Calculations on a pair made of a titanium-for-silicon substitution and a phosphorus-for-silicon substitution (Ti_{Si}–P_{Si}) in β-silicon nitride (lowest formation energy configuration for each q) with DD-r²SCAN (remark: not checked against measurements) yield a relaxation volume (charge +1, Fermi level at the valence band top) of 3.6 Å³, a relaxation volume (charge +1, Fermi level at the conduction band bottom) of 5.9 Å³, a slope of the formation energy with tensile biaxial strain in the (001) plane (charge +1, Fermi level at the valence band top) of -38 meV/%, a slope of the formation energy with tensile strain under uniaxial stress along [100] (charge +1, Fermi level at the valence band top, minimum over orientations) of -32 meV/% and a slope of the formation energy with tensile strain under uniaxial stress along [100] (charge +1, Fermi level at the valence band top, maximum over orientations) of 4 meV/%.
With DFT (r2SCAN), we obtain for a pair made of a substitutional nitrogen dopant and a substitutional carbon dopant (N_{Ge}–C_{Ge}) in diamond-cubic germanium (#227) (lowest formation energy configuration for each q) a relaxation volume (charge 0) of -35.7 Å³, a slope of the formation energy with tensile biaxial strain in the (001) plane (charge 0) of 208 meV/%, a slope of the formation energy with tensile strain under uniaxial stress along [110] (charge 0, minimum over orientations) of 21 meV/% and a slope of the formation energy with tensile strain under uniaxial stress along [110] (charge 0, maximum over orientations) of 183 meV/%.
With DD-r²SCAN, we obtain for Ta on Zr's site next to Y on Zr's site in monoclinic ZrO2 (P21/c) (in its lowest form at each charge) (remark: not checked against measurements) a relaxation volume (charge +1, Fermi level at the valence band top) of 2.0 Å³ and a relaxation volume (charge +1, Fermi level at the conduction band bottom) of 2.3 Å³.
With DD-r²SCAN, we obtain for Al on Si's site next to O on C's site in 4H-SiC (P63mc) (in its lowest form at each charge) (remark: not checked against measurements) a relaxation volume (charge 0) of 4.4 Å³, a slope of the formation energy with tensile biaxial strain in the (001) plane (charge 0) of -151 meV/%, a slope of the formation energy with tensile strain under uniaxial stress along [100] (charge 0, minimum over orientations) of -118 meV/% and a slope of the formation energy with tensile strain under uniaxial stress along [100] (charge 0, maximum over orientations) of 2 meV/%.
Calculations on Sc on Ga's site next to interstitial N in wurtzite GaN (P63mc) (in its lowest form at each charge) with DD-r²SCAN (remark: not checked against measurements) yield a relaxation volume (charge -1, Fermi level at the valence band top) of 16.4 Å³, a relaxation volume (charge -1, Fermi level at the conduction band bottom) of 10.4 Å³, a slope of the formation energy with tensile biaxial strain in the (001) plane (charge -1, Fermi level at the valence band top) of -402 meV/%, a slope of the formation energy with tensile strain under uniaxial stress along [100] (charge -1, Fermi level at the valence band top, minimum over orientations) of -208 meV/% and a slope of the formation energy with tensile strain under uniaxial stress along [100] (charge -1, Fermi level at the valence band top, maximum over orientations) of -77 meV/%.
Calculations on a fluorine interstitial defect (F_{i}) in tantalum hemicarbide (#164) (energetically preferred site, F with 4 neighboring Ta) with DFT (r2SCAN) (remark: rough, from a coarse k-mesh) yield a relaxation volume of 8.3 Å³.
With hybrid DFT (HSE06), we obtain for a platinum interstitial defect (Pt_{i}) in c-boron nitride (at the global minimum of its migration energy profile) (remark: not checked against measurements) a relaxation volume (charge 0) of 23.7 Å³.
Calculations on N at a vacancy trap on the Mo sublattice of trimolybdenum silicide (#223) (nitrogen with 1 Si and 3 Mo in its coordination shell) with DFT (r2SCAN) (remark: rough, from a coarse k-mesh) yield a relaxation volume of -3.2 Å³.
With DFT (r2SCAN), we obtain for Hf on Al's site next to N on O's site in alpha-Al2O3 (R-3c) (in its lowest form at each charge) (remark: not checked against measurements) a relaxation volume (charge -1, Fermi level at the valence band top) of 14.3 Å³ and a relaxation volume (charge -1, Fermi level at the conduction band bottom) of 6.4 Å³.
With DFT (r2SCAN), we obtain for a pair made of a carbon-for-arsenic substitution and an arsenic antisite on the gallium site (C_{As}–As_{Ga}) in cubic gallium arsenide (lowest formation energy configuration for each q) a relaxation volume (charge 0) of -20.0 Å³, a slope of the formation energy with tensile biaxial strain in the (001) plane (charge 0) of 104 meV/% and a slope of the formation energy with tensile strain under uniaxial stress along [110] (charge 0) of 51 meV/%.
Calculations on a pair made of a silicon-for-aluminum substitution and a calcium-for-aluminum substitution (Si_{Al}–Ca_{Al}) in wurtzite aluminum nitride (lowest formation energy configuration for each q) with hybrid DFT (HSE06) (remark: the spin is unsure; the pair may not be bound; not checked against measurements) yield a relaxation volume (charge +2, Fermi level at the valence band top) of 9.1 Å³, a relaxation volume (charge +2, Fermi level at the conduction band bottom) of 23.1 Å³, a slope of the formation energy with tensile biaxial strain in the (001) plane (charge +2, Fermi level at the valence band top) of -10 meV/%, a slope of the formation energy with tensile strain under uniaxial stress along [100] (charge +2, Fermi level at the valence band top, minimum over orientations) of -27 meV/% and a slope of the formation energy with tensile strain under uniaxial stress along [100] (charge +2, Fermi level at the valence band top, maximum over orientations) of 10 meV/%.
With DFT (r2SCAN), we obtain for P_{i} diffusion in aluminum (#225) (P in 4-fold Al coordination at the rate-determining saddle point for three-dimensional diffusion) (remark: rough, from a coarse k-mesh) a relaxation volume of 28.9 Å³.